Pt-Pd-Al compound Pt4Pd3Al [No. 69] by DFT-HSE06 => DOS within ~0.4 eV of EF 0.720 states/eV per atom
SrCa3Ge2 [Pmc21] by DFT-HSE06 => computed direct band gap 0.815 eV
TeSe2, Ta substituting for Te in a sheet, 1 in 16 by r2SCAN+D3(BJ)-ATM (remark: doubtful) => substitution energy E_sub -2.58 eV
In3Ga2P2As3 [Cm], (010) surface, 8.2 Å film by DFT-r2SCAN => computed direct band gap 1.518 eV